Calculated properties

r2SCAN+rVV10 predicts that a Ni adatom on Mo(211) (remark: the slab's magnetism may be an artefact) has a nearest-neighbour distance to Mo at the preferred adsorption site of 2.36 angstrom, a Δz from the clean surface's topmost atom, at the most stable binding site of 0.97 angstrom, a net atomic charge from Bader analysis at the most stable site of -0.49 e and an unsigned Hirshfeld spin moment of the adatom in its ground-state adsorption site of 0.01 μB.